{"compound": "orthorhombic barium indate", "system": "carriers: electrons, per-atom: 0.02", "method": "DFT-r2SCAN", "superconducting critical temperature T_c with 0.02 added electrons per atom in r2SCAN [K]": 0.2, "T_c (anisotropic, r2SCAN, 0.02 e⁻/atom doping) [K]": 0.2, "EPC constant λ at an n-type doping level of 0.02 electrons/atom (r2SCAN)": 0.32, "Allen-Dynes logarithmic average frequency ω_ln for n-type doping of 0.02 carriers per atom, calculated with r2SCAN [meV]": 22.2}
{"compound": "InAlTe3", "space_group": "Cc", "system": "carriers: electrons, per-atom: 0.02", "method": "DFT-r2SCAN", "superconducting critical temperature T_c with 0.02 added electrons per atom in r2SCAN [K]": 0.1, "T_c (anisotropic, r2SCAN, 0.02 e⁻/atom doping) [K]": 0.2, "EPC constant λ at an n-type doping level of 0.02 electrons/atom (r2SCAN)": 0.35, "Allen-Dynes logarithmic average frequency ω_ln for n-type doping of 0.02 carriers per atom, calculated with r2SCAN [meV]": 8.5}